At the PBEsol level, ordered Ba₀.₂Ca₀.₈Te₀.₆Se₀.₄ (Cm, no. 8) ((010) biaxial strain, ε = +1.2%) shows a hole mass (harmonic mean over directions) of 0.357 m_e, an energy relative to the unstrained cell of 2.160 meV/atom and a mean in-plane stress, positive in tension of 0.923 GPa.
At the vdW-DF-cx level, ordered Mg₀.₅Hg₀.₂₅Zn₀.₂₅Se (R3m, no. 160) shows a hole mass (harmonic mean over directions) of 0.257 m_e.
According to rMS-RPBEl, MgAg2ZrSe4 (I-4) (+2.4% biaxial strain in the (001) plane) has a hole mass (harmonic mean over directions) of 1.121 m_e.
According to PBEsol, MgGeF₆ (magnesium hexafluorogermanate) (P3̄1c, no. 163) (remark: doubtful) has a hole mass (harmonic mean over directions) of 7.402 m_e.
According to r2SCAN+D3(BJ), LaClAt₂ (R3m, no. 160) ((0001) biaxial strain, ε = +1%) has a hole mass (harmonic mean over directions) of 0.534 m_e, an energy relative to the unstrained cell of 1.823 meV/atom and a mean in-plane stress, positive in tension of 0.793 GPa.
At the HSE06 level, cubic perovskite KYbF3 (Pm-3m) (remark: doubtful) shows a hole mass (harmonic mean over directions) of 1.175 m_e.
According to r2SCAN+D4, C₁₄H₁₂O₈S₄ (P1̄, no. 2) has a hole mass (harmonic mean over directions) of 2.220 m_e.
According to PBEsol, Cs₂Au₂HfSe₄ (C222, no. 21) (using the Cs₂Ag₂HfSe₄ cell parameters) has a hole mass (harmonic mean over directions) of 0.656 m_e, a shear modulus (Hill average) of 14.63 GPa, a Young's modulus (Hill average) of 36.65 GPa, a Poisson's ratio (Hill average) of 0.253 and a longitudinal speed of sound in a polycrystal of 2.514 km/s.
According to LAK, Sr₃Al₂O₆ (tristrontium aluminate) (I4/mmm, no. 139) has a hole mass (harmonic mean over directions) of 1.106 m_e.
According to HSE06, ordered KZr₀.₅Ti₀.₅O₃ (Cm, no. 8) (remark: doubtful) has a hole mass (harmonic mean over directions) of 4.724 m_e.
According to LDA, KLuS₂ (potassium lutetium sulfide) (R3̄m, no. 166) has a hole mass (harmonic mean over directions) of 0.461 m_e.
At the PBEsol level, NiAs-type BaO (P63/mmc) (at 12 GPa) (remark: doubtful: two programs disagree under PBEsol) shows a hole mass (harmonic mean over directions) of 1.012 m_e.
At the PBEsol level, SrP₂PtO₆ (R3̄m, no. 166) (remark: doubtful) shows a hole mass (harmonic mean over directions) of 2.119 m_e.
At the MGGAC level, Mn2SeTe (Cm) shows a hole mass (harmonic mean over directions) of 0.764 m_e and a largest spin moment on one atom of 4.454 μB.
According to rev-vdW-DF2, Ag₂SnCl₆ (R3̄, no. 148) (remark: doubtful) has a hole mass (harmonic mean over directions) of 2.019 m_e.
At the r2SCAN level, Ag₅Se₂Cl (C2/m, no. 12) shows a hole mass (harmonic mean over directions) of 0.755 m_e.
According to GLLB-SC, BTe (Fmm2, no. 42) (+3.38% shear deformation between [010] and [100]) (remark: doubtful) has a hole mass (harmonic mean over directions) of 0.290 m_e.
At the MGGAC level, C₂H₄P₄ (Cc, no. 9) (under an applied pressure of 1.5 GPa) shows a hole mass (harmonic mean over directions) of 1.283 m_e.
At the LDA level, Ga₂F₃ (C2/m, no. 12) (under an applied pressure of 4 GPa) (remark: doubtful) shows a hole mass (harmonic mean over directions) of 1.957 m_e.
At the PBEsol+D3(BJ) level, LiMgSeH (R3̄m, no. 166) shows a hole mass (harmonic mean over directions) of 0.607 m_e.
According to r2SCAN, tetragonal zircon BiVO4 (I41/amd) (+1.6% biaxial strain in the (100) plane, other dimensions held) has a hole mass (harmonic mean over directions) of 0.876 m_e, an energy relative to the unstrained cell of 6.708 meV/atom and a mean in-plane stress, positive in tension of 4.846 GPa.
According to PBEsol, C₄H₃RuO₄P (Cc, no. 9) (remark: doubtful) has a hole mass (harmonic mean over directions) of 9.088 m_e.
According to LDA, CsHgScF₆ (P312, no. 149) (using the CsHgGaF₆ cell parameters) (remark: doubtful) has a hole mass (harmonic mean over directions) of 6.498 m_e.
According to GLLB-SC, BaGe₃Te₄ (Pm, no. 6) ((100) biaxial strain, ε = +1.5%) has a hole mass (harmonic mean over directions) of 0.521 m_e.